Ni3PtSi4 [P21/m] by DFT-r2SCAN -> mass density 7.89 g/cc, energy relative to competing phases 6 meV/atom, crystal binding energy relative to isolated atoms 5.32 eV atom⁻¹, electronic DOS g(EF) 0.27 per eV per atom